{"compound": "a-SiOC (9 at.% C, H-free, Si₄₂C₁₀O₆₄ supercell)", "system": "reaction Si-O + H2O → Si-OH + H-O of one molecule with one Si-O bond, at one 1.63 Å bond picked as typical, with the attacked Si bonded to 3 O and 1 C, and the leaving O to 2 Si at an angle of 139° to the bond, at the transition state", "method": "r²SCAN+rVV10", "remark": "the glass is a bond-switching model; other bonds change too; the highest of 3 saddles", "Si–O distance for the scissile bond (attacked to departing atom) [Å]": 1.72, "distance between the attacked Si and the O of the molecule [Å]": 3.86, "d(O_molecule–H_transferred) [Å]": 2.11, "interatomic distance between the departing O and the migrating H [Å]": 1.00}
{"compound": "gas-phase reaction Te(iPr)2 + H2O → Te(iPr)(OH) + C3H8", "method": "r²SCAN-D4//PBE0-D3(BJ)", "remark": "not checked against measurements; the barrier from the reactants' complex may be much higher", "ΔH‡ (298 K), one step, relative to separated reactants [kJ mol⁻¹]": 215.5}
{"compound": "amorphous mixed oxide of indium, gallium and zinc in the atomic proportions 5:1:3", "system": "Zn atom (with a share of the trapped electrons; neighbours O at 1.95, 1.98 and 2.11 Å; nearest metal Ga at 2.38 Å; 1.71 Å from the defect) at an O vacancy (charge 0; the missing O was bonded to 2 In, 1 Ga and 1 Zn; nearest metals Ga at 1.7 Å, Zn at 1.7 Å, In at 2.5 Å, In at 3.0 Å and Ga at 3.5 Å)", "method": "r2SCAN", "remark": "a learned potential made the glass", "increase in s-electron count within the atomic sphere relative to the same atom without the defect": 0.07}
{"compound": "aqueous reaction SiF₃-OB(OH)₃⁻ + H₃PO₄ (Si–O cleavage, cluster model of borosilicate glass)", "system": "3 further explicit waters, etchant at 1 mol/L, associative path", "method": "ωB97M-V/SMD//B3LYP-D4", "remark": "this method missed its lab check", "Int3 adduct free energy vs. free reactants (25 °C) [kJ mol⁻¹]": -12.3, "G(INT4, adduct) − G(separated reactants) at 25 °C [kJ mol⁻¹]": 10.3, "relative Gibbs energy of transition state 5 (Si–O scission, 25 °C, separated reactants = 0) [kJ mol⁻¹]": 11.8, "ΔG of the product complex vs. separated reactants (25 °C) [kJ mol⁻¹]": -3.3}
{"compound": "one Cl atom replacing one O atom in amorphous In-Ga-Zn oxide (In:Ga:Zn atomic ratio 2:3:1)", "system": "at an O site originally bonded to Ga at 1.94 Å, Ga at 2.06 Å, In at 2.23 Å, In at 2.37 Å", "method": "DD-PBE0", "remark": "a learned potential made the glass; not checked against measurements; one site in one model; includes a lasting rearrangement of the glass", "(+/−) CTL below the CBM [eV]": 0.35}
{"compound": "[Co(OH)₃(H₂O)₃] species in an aqueous medium", "system": "octahedral, singlet", "method": "ωB97M-V/SMD//B3LYP-D4 with no outer waters", "Co IAO atomic charge [e]": 1.44, "average OH ligand charge (IAO) [e]": -0.61, "⟨q_IAO⟩ of the H₂O ligands [e]": 0.13, "IAO charge on the most positive H [e]": 0.435}
{"compound": "isolated neutral Ba–Hg atom pair", "system": "lowest electronic state found, positive if the Hg end is positive", "method": "scalar-relativistic r²SCAN", "μ(R = 0.9 Å) [D]": -1.85, "μ(R = 1 Å) [D]": -1.45, "μ(R = 1.1 Å) [D]": -3.74, "μ(R = 1.2 Å) [D]": -5.19, "μ(R = 1.3 Å) [D]": -6.19, "μ(R = 1.4 Å) [D]": -6.91}
{"compound": "gas-phase reaction SiCl(CH3)3 + SiF(OSiH3)3 → SiF(CH3)3 + SiCl(OSiH3)3", "system": "second reactant: a molecular model of a fluoride; surface modeled: silica", "method": "ωB97X-D3(BJ)", "activation entropy at 298 K and 1 bar relative to the separated reactants on the singlet surface [J/(mol K)]": -197.9, "ZPE contribution to ΔH‡ relative to the separated reactants on the singlet surface [kJ mol⁻¹]": 5.6}